Simulation summary

Within LDA, Sc2Fe3Ir [R-3m] is found to have an electronic density of states near the Fermi level (within about 0.4 eV) of 0.919 states/eV per atom, a DOS spin polarization near E_F of -12.81 % and a maximum spin magnetic moment on a single atom of 2.038 μ_B.
The neutral Ni self-interstitial in Cu4NiCa [P-6m2, no. 187] (36-atom cell, chemical potentials of the pure elements) was studied in PBEsol, where its E_f equals 1.5 eV.
Within r2SCAN, Ir2RhTe6(100) [C2/m, no. 12] (10.0 Å slab) is found to have an average nearest-neighbor distance of 2.594 angstrom, a film thickness (nucleus to nucleus) of 8.469 angstrom and a minimum interatomic distance of 2.535 angstrom.
Mo substituting for Nb in NbPdCu4 [F-43m] (1 in 4) was studied in PBEsol, where its electronic density of states near the Fermi level (within about 0.4 eV) equals 0.594 states/eV per atom.
Cu2La2O5(100) [Pbam, no. 55] (8.1 Å slab) was studied in r2SCAN+SOC, where its WF equals 3.4 eV.
Within HSE06, a neutral F vacancy (next to 1 Cr) in Na2NiCrF7 [Imma] (44-atom cell) (remark: not the ground state) is found to have a calculated largest eigenvalue gap in the neighborhood of the Fermi level of 3.132 eV, a calculated energy of the lowest unoccupied state relative to the highest occupied state of 3.132 eV, a total spin moment m_s of the cell of 21 μ_B and a maximum spin magnetic moment on a single atom of 3.200 μ_B.
A neutral As monovacancy in Mn2CaNAs [Cmcm, no. 63] (30-atom host supercell) was studied in r2SCAN, where its average outward displacement of the defect's nearest neighbors equals -0.172 angstrom and its max. displacement of host atoms equals 0.250 angstrom.
Within r2SCAN, ordered Hf0.6Ti0.4C(010) [Immm, no. 71] (9.0 Å slab) is found to have an electronic density of states near the Fermi level (within about 0.2 eV) of 0.157 states/eV per atom.
Neutral Ar in an interstitial position in Al4CoRh2 [P4/mmm, no. 123] (28-atom cell, chemical potentials of the pure elements) was studied in r2SCAN, where its E_f equals 5.6 eV.
The (100) surface of ThCuPO [P4/nmm] (3.9 Å film) was studied in r2SCAN+D4, where its VBM depth below vacuum equals 3.9 eV.
Within r2SCAN, Pd3CoZr2Ge3 [Amm2, no. 38] is found to have a calculated energy band gap of 0.0 eV.
Te replacing Br in NaIBr2 [P63/mmc, no. 194] (1 of 16 replaced) was studied in PBEsol, where its total spin moment m_s of the cell equals 1 μ_B and its maximum spin magnetic moment on a single atom equals 0.297 μ_B.
Ni4Co2Fe3Mn [Pmm2, no. 25] was studied in SevenNet-0 (machine-learned potential), where its B_0 equals 156 GPa.
The (001) surface of ScTi5Co6 [Immm] (6.3 Å film) was studied in r2SCAN (remark: doubtful), where its γ_surf equals 2.5 J/m^2.
Within PBEsol, S replacing Se in RhLa2Se [R-3m, no. 166] (1 of 7 replaced) is found to have a substitution energy of -0.3 eV.
Within TM, the (100) surface of InGa2Sn [P4/nmm] (4.9 Å film) (remark: doubtful: it includes the strain energy of another functional's geometry) is found to have a γ_surf of 0.6 J/m^2.
Within PBEsol, V3Ti [Cmcm, no. 63] is found to have a minimum optical phonon frequency ω_min at the Γ point (imaginary modes negative) of 80.46 1/cm.
The (110) surface of SnTe3 [P4/mmm] (9.4 Å film) was studied in r2SCAN, where its electronic density of states near the Fermi level (within about 0.2 eV) equals 0.393 states/eV per atom.
Within optB88-vdW, a neutral S vacancy (site 7 of 10) in Zr2Sn2PtS10 [P3m1] (45-atom cell, from the pure elements) is found to have an E_f of 1.7 eV.
A neutral Sc-on-Te antisite (site 2 of 2) in Sc6Te3SeS2 [C2/m, no. 12] (36-atom host supercell) was studied in vdW-DF2, where its electronic density of states near the Fermi level (within about 0.4 eV) equals 0.668 states/eV per atom.
Sn replacing In (6-fold site) in InAgNi2 [P-3m1, no. 164] (1 of 9 replaced) was studied in HSEsol, where its electronic density of states near the Fermi level (within about 0.4 eV) equals 0.410 states/eV per atom.
Co6BSiGe [P-6, no. 174] was studied in LDA, where its magnetic moment equals 0.4 μB per atom.
Within r2SCAN, Cu substituting for Si in BaSi2 [P4332] (1 in 32) is found to have a lattice parameter a of 6.732 angstrom, an average distance from the dopant site to its 3 nearest neighbors of 2.412 angstrom and a relative change in volume per atom of -0.228 %.
Within r2SCAN+SOC, I substituting for Te in kotulskite (PdTe) [P63/mmc] (1 in 16) (remark: doubtful: it includes the strain energy of another functional's geometry) is found to have a substitution energy of 0.5 eV.